We ran r2SCAN+D4 on tetragonal Cd1 S4 Zn3 (P-4m2) and found that its lowest optical phonon at the zone centre (negative if imaginary) is 54.79 cm⁻¹, its mean electronic relative permittivity is 5.480, its long-wavelength refractive index (mean over directions) is 2.341 and its birefringence (extraordinary less ordinary index) is 0.015. We ran PET-OMat-S (machine-learned potential) on monoclinic Ir7 Ni1 Ta4 (C2/m) (under biaxial strain of +1% in the (001) plane) and found that its lowest optical phonon at the zone centre (negative if imaginary) is 58.49 cm⁻¹. When cubic SrFeO3 (under biaxial strain of -3% in the (110) plane) is calculated with HSE06, the lowest optical phonon at the zone centre (negative if imaginary) is 153.8 cm⁻¹. We ran PBEsol on cubic double perovskite Ba2ScTaO6 and found that its lowest optical phonon at the zone centre (negative if imaginary) is 84.75 cm⁻¹, its mean electronic relative permittivity is 5.009, its long-wavelength refractive index (mean over directions) is 2.238 and its birefringence (extraordinary less ordinary index) is 0.000. When orthorhombic Ge1 Mg2 N4 Sn1 (Pmn21) is calculated with PET-OMat-S+D3(BJ) (machine-learned potential), the lowest optical phonon at the zone centre (negative if imaginary) is 99.65 cm⁻¹. We ran PBEsol on tetragonal C1 Ga2 Ti6 (P4/mmm) (+2% [001] uniaxial strain, lateral dimensions fixed) and found that its lowest optical phonon at the zone centre (negative if imaginary) is 133.6 cm⁻¹. We ran PBEsol on tetragonal Ba1 Cu1 O2 Se1 Sr1 (I4/mmm) and found that its lowest optical phonon at the zone centre (negative if imaginary) is 86.10 cm⁻¹. When rhombohedral Co2 Ge2 Ni1 (R3m) is calculated with r2SCAN, the lowest optical phonon at the zone centre (negative if imaginary) is 127.5 cm⁻¹.